{"formula": "AlC3NS2Cl5", "sg": "P-1", "xc": "r²SCAN+rVV10", "Vzz(Al) [×10²¹ V/m²]": 0.83, "(Vxx − Vyy)/Vzz at the Al site": 0.49, "Al quadrupolar coupling magnitude [MHz]": 2.93, "highest Al NQR frequency [MHz]": 0.843, "Vzz(N) [×10²¹ V/m²]": -8.65, "(Vxx − Vyy)/Vzz at the N site": 0.05}
{"formula": "Y2Au3Zn2", "sg": "Cmcm", "xc": "DFT-r2SCAN", "Vzz(Zn) [×10²¹ V/m²]": -4.25, "(Vxx − Vyy)/Vzz at the Zn site": 0.20, "Zn quadrupolar coupling magnitude [MHz]": 12.5, "highest Zn NQR frequency [MHz]": 3.73}